Calculated properties

crystal, space group, method, remark, energy relative to the C2/m (form 1) phase [meV/atom]
BiI, F-43m, r2SCAN+D3(BJ), doubtful: it includes the strain energy of another functional's geometry, 1045